Simulation summary

| compound | symmetry | system | method | nearest-neighbor distance of Au in bulk, q = -1 [Å] | net charge on the gold atom from Löwdin population analysis, for the bulk defect with total charge -1 [e] | Hirshfeld magnetic moment of Au in the bulk in charge state -1 [μB] |
|---|---|---|---|---|---|---|
| gallium monoarsenide | F4̄3m | substitutional Au on the Ga site at a perfect screw dislocation, Burgers vector 1/2⟨110⟩, line along ⟨110⟩, core structure: glide set, reconstructed with a double period, one defect per 16.0 Å of line | r2SCAN | 2.49 | 0.67 | 0.20 |